DFT results

CH2CNH adsorbed on Hf/N-terminated HfN(100) was studied in rev-vdW-DF2, where its shortest C–Hf bond length between adsorbate and surface equals 2.34 angstrom, its shortest N–Hf bond length between adsorbate and surface equals 2.24 angstrom, its longest C–H bond in the adsorbed species equals 1.11 angstrom, its r(C–C) within the adsorbate equals 1.44 angstrom, its d(C–N) in the adsorbate equals 1.36 angstrom and its d(N–H) in the adsorbate equals 1.04 angstrom.

Within r2SCAN+rVV10, CH₄ adsorbate on monoclinic HfO₂(001) bearing 7.6 bridging F per nm² from fluorination (undissociated, 0.95 molecules/nm²) (remark: one of several forms of this termination; the surface is metastable, as it has a lower form) is found to have a shortest bond from adsorbate C to surface Hf of 3.07 angstrom and a largest change in C-H bond length on adsorption of 0.008 angstrom.